K$_2$CdCl$_4$ (I4/mmm) was studied in GGA-PBEsol, where its shear modulus (VRH average) equals 9.09 GPa, its Young's modulus E in the Hill approximation equals 24.15 GPa, its elastic stiffness constant C$_{11}$ equals 45.30 GPa, its elastic stiffness constant C$_{12}$ equals 9.02 GPa and its elastic stiffness constant C$_{13}$ equals 14.77 GPa.
Within GGA-PBEsol, B20 PtAl is found to have an atomic volume of 14.4 Å^3/atom.
B2 RhAl (Pm-3m) was studied in PET-OMAD-S (machine-learned potential), where its speed of sound (longitudinal, polycrystalline) equals 6.257 km s⁻¹, its transverse acoustic velocity v$_T$ in polycrystalline form equals 3.469 km s⁻¹ and its elastic-constant Debye temperature T$_D$ equals 488.1 K.
Within PET-MAD-S 1.6+D3(BJ) (machine-learned potential), 2H-SiC (P6$_3$mc) (at 6 GPa) is found to have a softest optical mode frequency at q = 0 (negative if unstable) of 261.0 cm⁻¹, an isotropic average of the lattice thermal conductivity tensor at 300 K of 610.6 W/m-K, a κ$_L$ perpendicular to c at 300 K of 648.0 W/m-K, a κ$_L$,c(300 K) of 536.0 W/m-K and an average κ$_L$ at 300 K (isotopically pure) of 683.7 W/m-K. Measurements on SiC (4H, P63mc) at ambient pressure find a thermal conductivity of 4.9 W/(cm K) (300 K). Measurements on SiC (6H, P63mc) at ambient pressure find a thermal conductivity of 490 W/(m K) (single crystal, in the basal plane, 300 K, high purity) and a thermal conductivity of 273 W/(m K) (single crystal, along c, 300 K, semi-insulating).